With r²SCAN+U, we obtain for the (100) surface of GdVO3 (Pnma) (ending in 2 O over Gd, from the bulk band edges) a valence band maximum below the vacuum level of 4.10 eV.